Calculated properties

compound	symmetry	system	functional	remark	result
substrate-free HfO2 film 5 cation layers thick, cut parallel to the (101) plane of the tetragonal P42/nmc crystal	-	indexed on a 3.6 × 3.6 × 5.2 Å cell, at -3% biaxial strain, bare	r²SCAN+rVV10	this method missed its lab check	relative change in interlayer spacing from the bulk value for cation layers 1 and 2 (layer 1 at the surface, mean of the two faces) -8.5 %; relative change in interlayer spacing from the bulk value for cation layers 2 and 3 (layer 1 at the surface, mean of the two faces) -6.4 %
uncovered W(110) surface	-	etch step Cl2(g) → 2 Cl (each on 3 W) (Cl2 breaking its Cl-Cl bond), 1.13 nm² cell	r²SCAN+rVV10	-	ZPVE correction to ΔE_rxn (product relative to separated reactants) 0.04 eV
wurtzite AlN	P63mc	Sr on Al's site, charge -1, no free-carrier scattering, 1e20 defects/cm³, averaged over directions	HSE06 (partly with r²SCAN force constants) + T-matrix and Boltzmann transport	the same calculation in r2SCAN missed its lab check on dopants that give free carriers; the defect's scattering is probably a little low	κL (300 K, boundary MFP 20 nm) 27.3 W m⁻¹ K⁻¹; κL (300 K, boundary MFP 100 nm) 53.3 W m⁻¹ K⁻¹; κL (300 K, boundary MFP 1000 nm) 77.6 W m⁻¹ K⁻¹
reaction OH* → H* + O* on Al-terminated RuAl(100) precovered with 20.5 O per nm²	-	1.07 nm² cell	rev-vdW-DF2	this method missed its lab check on clean surfaces' barriers; the surface itself rearranges; the layer rearranges into a higher form than its reference, and a lower one may exist; an adsorbed state may be short-lived; the layer has a lower arrangement that the search missed; the barrier may be too high, as the path starts above the reactants' lowest state; the saddle has no imaginary mode on a rigid slab; may include a further rebuilding of the surface	forward activation barrier from the adsorbed reactant 2.80 eV